KNbO<sub>3</sub> (potassium niobium oxide) [R-3], (11-20) surface, 10.9 Å film
functional: AM05
VBM depth below vacuum: 6.2 eV

Ca$_{2}$Zn$_{2}$SiGe [P$\bar{6}$m2, no. 187], (11$\bar{2}$0) surface, 8.4 Å thin film
functional: HSE06
VBM depth below vacuum: 3.8 eV

Rh<sub>2</sub>O<sub>3</sub> (rhodium sesquioxide) [Pbcn], (100) surface, 3.6 Å film
functional: HSE06
VBM depth below vacuum: 5.4 eV

CdHg<sub>2</sub>Se<sub>3</sub> [Cc], (010) surface, 13.0 Å film
functional: LDA
VBM depth below vacuum: 5.4 eV